{"compound": "vitreous GeS2", "system": "reaction S-S + NH3 → S-NH2 + H-S of one molecule with one S-S bond, at one 2.05 Å bond picked for a low transition state and for a low product, with the attacked S bonded to 1 S and 1 Ge, and the leaving S to 1 S and 1 Ge at an angle of 104° to the bond", "method": "PBE0-D3(BJ) on r2SCAN+rVV10 geometries", "remark": "not checked against measurements; a learned potential made the glass; other bonds change too", "reactant complex energy with respect to the isolated molecule and the empty glass [eV]": -1.64}